First-principles data

According to LDA, the neutral Sn vacancy (V_Sn) in trigonal ordered Sn0.25Si0.75 (P3m1) (36-site supercell) (remark: doubtful) has a net spin moment of the cell of 0.393 μB and a largest spin moment on one atom of 0.150 μB.
According to PBEsol, the neutral Al vacancy (V_Al) (site 2 of 4) in trigonal GaAl2N3 (P3m1) (48-site supercell) has a net spin moment of the cell of 2.982 μB and a largest spin moment on one atom of 0.239 μB.
According to PBEsol+D3(BJ), a neutral Zn vacancy (site 3 of 3) in MgZn3O4 (Pm) (32-atom cell) has a net spin moment of the cell of 2 μB and a largest spin moment on one atom of 0.297 μB.
According to MS2, a Bi dopant on a Ge site (Bi_Ge) in orthorhombic Sn3Ge2SiN8 (Imm2) (1 of 4 replaced) (remark: doubtful) has a net spin moment of the cell of 0.185 μB and a largest spin moment on one atom of 0.027 μB.